| crystal | case | functional | remark | result |
|---|---|---|---|---|
| α-cristobalite SiO2(101) with 2.4 OSiMe3 and 2.4 OH per nm² | C atom (in C5H2F6O2; bonded to 2 C and O) of reacted hexafluoroacetylacetone (enol) (turned into C6H5F6O2 (with CH3 from the slab, on Si)), coverage 0.61 per nm² | PBEsol ΔSCF on r2SCAN+rVV10 geometries | its lab check passed, but had no case like this; one of several forms of this termination; other products may be lower | core-level C 1s binding energy (from the vacuum level of the adsorbate-free surface, calibrated to one measured line) 291.74 eV |
| pristine ruthenium (0001) substrate | C atom (in C5H16NSi2; bonded to 3 H and Si; one of 5 alike) of reacted SiMe3(NHSiMe3) (split into C5H16NSi2 (on Ru) and CH3 (on Ru)), adsorbed at a surface density of 0.99 × 10¹⁴ per cm² | RPBE ΔSCF on r2SCAN+rVV10 geometries | its lab check passed, but had no case like this; other products may be lower | core-level C 1s binding energy (from the Fermi level, calibrated to one measured line) 284.00 eV |
| hydroxylated alpha-phase Al2O3 (0001) with 15.3 × 10¹⁴ bridging OH groups per cm² | C atom (in C2H5Al; bonded to 3 H and C) of the adsorbed product of the step O-H* + O-AlEt2* → (O)2AlEt* + C2H6 (earlier: AlEt3 monomer binds at O-H and loses Et as C2H6), adsorbed at a surface density of 0.73 × 10¹⁴ per cm² | PBEsol ΔSCF on r2SCAN+rVV10 geometries | its lab check passed, but had no case like this; the product may have lower forms | core-level C 1s binding energy (from the vacuum level of the adsorbate-free surface, calibrated to one measured line) 289.28 eV |
| Mo(110)-(2×1)-O (θ = 1/2, 3-fold hollow sites) | C atom (in C6H8Ru; bonded to H, 2 C and Ru; one of 4 alike) of reacted (benzene)(1,3-cyclohexadiene)ruthenium (split into C6H8Ru (on Mo and O) and C6H6 (with no bond to the surface)), adsorbed at a surface density of 0.89 × 10¹⁴ per cm² | PBEsol ΔSCF on r2SCAN+rVV10 geometries | its lab check passed, but had no case like this; other products may be lower | core-level C 1s binding energy (from the Fermi level, calibrated to one measured line) 284.37 eV |
| pristine TiN (100) facet | C atom (bonded to H and 2 N; C-N 1.32 to 1.34 Å) of intact adsorbed 1,2,4-triazole, adsorbed at a surface density of 0.86 × 10¹⁴ per cm² | PBEsol ΔSCF on r2SCAN+rVV10 geometries | its lab check passed, but had no case like this; a charge-transfer final state, so the main line may lie higher | core-level C 1s binding energy (from the Fermi level, calibrated to one measured line) 286.70 eV |
| bare a-InGaZnO4 | C atom (bonded to H, 2 C and Zr; one of 5 alike) of intact adsorbed ZrCp(NMe2)3, adsorbed at a surface density of 0.86 × 10¹⁴ per cm² | r2SCAN ΔSCF on r2SCAN+rVV10 geometries | its lab check passed, but had no case like this; one small patch, and a learned potential made the glass; at best metastable, as a reacted form is lower | core-level C 1s binding energy (from the vacuum level of the adsorbate-free surface, calibrated to one measured line) 290.74 eV |
| pristine iridium (111) substrate | C atom (in C14H17Ru; bonded to 3 H and C; 4.9 Å above the adsorbate-free surface's top heavy atom) of reacted Ru(EtCp)2 (split into C14H17Ru (on Ir) and H (on Ir)), adsorbed at a surface density of 0.98 × 10¹⁴ per cm² | r2SCAN ΔSCF on r2SCAN+rVV10 geometries | its lab check passed, but had no case like this; other products may be lower; the hole is probably overscreened in this small cell; a charge-transfer final state, so the main line may lie higher | core-level C 1s binding energy (from the Fermi level, calibrated to one measured line) 285.35 eV |
| 2×1-reconstructed Si(100) slab with both atoms of every dimer singly F-terminated | C atom (in CH3; bonded to 3 H, and to Si of the surface) of reacted InMe3 (split into C2H6FIn (with F from the slab, with no bond to the surface) and CH3 (on Si)), adsorbed at a surface density of 0.85 × 10¹⁴ per cm² | r2SCAN ΔSCF on r2SCAN+rVV10 geometries | its lab check passed, but had no case like this; other products may be lower | core-level C 1s binding energy (from the vacuum level of the adsorbate-free surface, calibrated to one measured line) 290.09 eV |
| hydroxylated monoclinic HfO2(-111), with 2.3 terminal OH and 2.3 bridging OH per nm² | C atom (bonded to 2 H, C and S) of intact adsorbed EtSH, coverage 0.76 per nm² | HSE06 ΔSCF on r2SCAN+rVV10 geometries | its lab check passed, but had no case like this | core-level C 1s binding energy (from the vacuum level of the adsorbate-free surface, calibrated to one measured line) 290.50 eV |